Simulation summary

compound; case; functional; remark; result
Ru(0001) (clean surface); "reaction Ru(PhEt)(Et-chd) → Ru(PhEt)* + Et-chd* (Ru(PhEt)(Et-chd) = (1-ethyl-1,4-cyclohexadiene)(ethylbenzene)ruthenium) at a full inhibitor layer of acetylacetone (enol) (bound by Hacac → C5H7O2* + ½ H2; 2.5 per nm²), less one molecule per cell,, slab cell with a surface area of 1.57 nm²"; rev-vdW-DF2//r2SCAN+rVV10; "not checked against measurements; a spectator ligand has slipped on or left its metal; the inhibitors move aside, over an unknown barrier"; energy of the adsorbed products relative to the separated reactants -0.79 eV
clean molybdenum (110) surface; "reaction TiCl3* → TiCl2* + Cl* (further dissociation; following TiCl4 → TiCl3* + Cl*; the grafted Ti is bonded to three Mo of the surface), lateral cell area of 1.12 nm²"; rev-vdW-DF2//r2SCAN+rVV10; not checked against measurements; "energy of the products relative to the reactants -0.05 eV; ΔEr to the product at the lowest-energy site found -0.26 eV"